Calculated properties

We ran RPBE//r2SCAN+rVV10 on the etch step *NH2 + *NH → *N + NH3(g) (NH3 forming from NH2 and a neighbouring NH; once the site has reacted with 3 HBr) on bare β-Mo2N(001) (1.44 nm² cell) (remark: not checked against measurements; its electronic state is in doubt; other bonds change too; r2SCAN+rVV10's magnetism here may be an artefact; the initial surface may have a lower form; the surface is metastable, as it has a lower form) and found that its reaction energy (to the separated products) is 0.67 eV and its reaction energy (to the adsorbed products, before desorption) is 0.20 eV. When a Si atom (in SiH3; bonded to 3 H, and to N of the surface) of reacted SiH4 (split into SiH3 (on N) and H (on Ga)) on clean GaN(10-10) surface (adsorbed at a surface density of 1.01 × 10¹⁴ per cm²) is calculated with r2SCAN on r2SCAN+rVV10 geometries (remark: other products may be lower), the Bader charge of Si (ground state) is 2.70 e, the Bader charge of Si (with the core hole, counting its charge) is 1.95 e and the adsorbate's gain of Bader electrons with the core hole (which overstates the charge transfer) is 0.50. When Mg on Si's site next to a vacancy of Si in 4H-SiC in P63mc (on the quasi-cubic site of Si and the quasi-cubic site of Si, net spin 1 μB at charge +1 and 0 μB at charge 0) is calculated with DFT-r2SCAN (remark: the spin is unsure; may be a broken-symmetry spin state; the same atoms are lower as another defect), the mass-weighted displacement ΔQ between the charge states (+1/0) is 0.74 amu^½ Å and the largest displacement of an atom between the charge states (+1/0) is 0.09 Å. When an N atom (in C2H7Cl2HfN2; bonded to H, N and Hf) of the adsorbed product of the step O-HfCl3* + Me2NNH2 → O-HfCl2(NHNMe2)* + HCl (earlier: HfCl4 binds at O-H and loses Cl as HCl) on α-cristobalite SiO2(101) with 4.9 single silanols per nm² (coverage 0.61 per nm²) is calculated with PBEsol ΔSCF on r2SCAN+rVV10 geometries (remark: not checked against measurements; the product may have lower forms), the core-level N 1s binding-energy shift (relative to N bonded to 2 H and N in gaseous Me2NNH2) is -1.39 eV. We ran DFT-r2SCAN on Li at a substitutional site in germanium (remark: this charge state isn't settled) and found that its distance from the Li atom to its nearest neighbour, Ge (charge -1) is 2.33 Å and its displacement of the Li atom from the lattice site (charge -1) is 0.34 Å. When the transition state of the gas-phase reaction CoCp(CO)2 + SiF(OSiH3)3 → CoF(CO)2 + Si(OSiH3)3(cyclo[CHCHCHCHCH]) (singlet path, step 2 of 2; second reactant: a molecular model of a fluoride; surface modeled: silica) is calculated with ωB97X-D3(BJ) (remark: another of the model's groups binds in the highest saddle, which may lie too low), the Si-C distance (bond that the reaction forms) is 1.92 Å and the Si-C Mayer bond order (bond that the reaction forms) is 0.91. When the gas-phase dissociative electron attachment e⁻ + AsMe2(tBu) → AsMe(tBu)⁻ + CH3 is calculated with ωB97M-V//ωB97X-D3(BJ) (remark: not checked against measurements), the thermochemical threshold energy at 0 K is 1.92 eV. We ran r2SCAN+rVV10 on rescaled rev-vdW-DF2 geometries on carbon ingress at the stepped (10-15) face of ruthenium (1.0 C atoms/nm², from the lowest-energy site within 2.15 Å below the surface to the lowest-energy site at a depth of 2.15–4.3 Å) (remark: not checked against measurements; not the effective barrier, as the route passes a lower minimum that would trap the atom) and found that its energy of the saddle point relative to the starting site (without zero-point energy) is 2.46 eV. When the gas-phase proton-transfer reaction AlH(C2H5)2 + H2 → AlH2(C2H5) + C2H6 is calculated with transition-state theory with Eckart tunneling on ωB97M-V//ωB97X-D3(BJ) (remark: this method missed its lab check on rates), the log10 of the rate constant in cm³ molecule⁻¹ s⁻¹ (100 °C, high-pressure limit) is -26.7, the log10 of the rate constant in cm³ molecule⁻¹ s⁻¹ (200 °C, high-pressure limit) is -23.8, the log10 of the rate constant in cm³ molecule⁻¹ s⁻¹ (300 °C, high-pressure limit) is -21.8 and the log10 of the rate constant in cm³ molecule⁻¹ s⁻¹ (400 °C, high-pressure limit) is -20.4. We ran DFT-HSE06 on a defect pair of Ti substituting for Al and interstitial H in aluminum nitride (charge +1, spin 1/2, about Cs symmetry, nucleus: H with 1 N at 1.03 Å, part of the defect, 3.16 Å from the atom with the most spin) (remark: this charge is never the stable one) and found that its isotropic ¹H hyperfine coupling a is -7.95 MHz, its axial ¹H hyperfine coupling b (A∥ = a + 2b) is 2.49 MHz, its net spin on the atom (in its Voronoi cell) is 0.006 electrons, its net s spin on the atom (in its PAW sphere) is -0.002 electrons and its net p spin on the atom (in its PAW sphere) is 0.001 electrons. When the TiSi2(131) surface step SiBr3I(ad) → SiBr3(ad) + I(ad) (Strukturbericht C54, Si/Ti-terminated, cell edges a < b < c) is calculated with harmonic transition-state theory on RPBE//rev-vdW-DF2 (remark: an adsorbate has partly split; it probably has a faster way to split; no saddle, as the path falls straight to the products), the log10 of the forward rate constant in s⁻¹ (200 °C) is 12.5, the log10 of the forward rate constant in s⁻¹ (300 °C) is 12.5 and the log10 of the forward rate constant in s⁻¹ (400 °C) is 12.5. We ran PBE0-D3(BJ)/SMD//B3LYP-D4 on Al–N bond breaking in AlF2(H2O)-NHAl(OH)2(H2O) (AlN model cluster) by H2O2(aq) with its O–O bond retained (explicit solvation by 3 further H2O, 1 mol dm⁻³ etchant, mechanism in which the metal first coordinates the new ligand) (remark: this method missed its lab check; the change with temperature is unreliable; the metal has fewer neighbors than in many solids, so may react far more easily than its film; the metal may hold too few waters; ωB97M-V's barriers on metals are below measured ones; forms with a further bridge, which can be much lower, were left out) and found that its log10 of the Eyring rate per bond in s⁻¹ (80 °C, 1 mol/L of etchant) is 4.1. We ran HISS on a Ga vacancy near the interface of pseudomorphic Al0.5Ga0.5N on GaN(0001) (1.0 Å into the GaN from interface 1, the Ga face, (0001), of GaN against Al0.5Ga0.5N, at a site bonded to 4 N) (remark: one site in one model; shallow levels aren't counted; the defect moves or rebonds away from this site; includes a wider rearrangement of the stack; a broken-symmetry spin state) and found that its stable charge with the Fermi level at the VBM of GaN is 3 e and its stable charge with the Fermi level at the CBM of GaN is -3 e. We ran binary-encounter-Bethe (BEB) theory on G0W0 levels//ωB97X-D3(BJ) on gaseous Se(OH)(OEt) (name: ethoxo(hydroxo)selenium) (remark: not checked against measurements) and found that its total electron-impact ionization cross section at 10 eV is 0.226 Å², its total electron-impact ionization cross section at 12 eV is 0.726 Å², its total electron-impact ionization cross section at 15 eV is 2.00 Å², its total electron-impact ionization cross section at 20 eV is 4.85 Å², its total electron-impact ionization cross section at 30 eV is 9.10 Å² and its total electron-impact ionization cross section at 50 eV is 12.7 Å². When a Zn atom (bonded to 4 O; 2.62 Å from the defect) at interstitial H (charge +1; as a hydroxyl; nearest metals Zn at 2.4 Å, Zn at 2.4 Å, Zn at 2.6 Å, Ga at 2.7 Å and Zn at 2.7 Å) in a-Ga-Zn-O (cation ratio Ga:Zn = 1:1) is calculated with LAK on r2SCAN geometries (remark: such values missed their lab check; a learned potential made the glass; includes a lasting rearrangement of the glass; the sign means little, as η is near 1), the quadrupole coupling C_Q of ⁶⁷Zn is 20.5 MHz. When SiH3CH3_ads → CH3_ads + SiH3_ads on the Co/Si-terminated (100) face of CoSi (areal density of preadsorbed Si = 13.7 nm⁻²) (1.17 nm² surface supercell) is calculated with harmonic transition-state theory on RPBE//rev-vdW-DF2, the log10 of the backward rate constant in s⁻¹ (300 °C, per site at unit coverages) is -16.8 and the log10 of the reaction probability per collision from the gas (300 °C) is -22.7.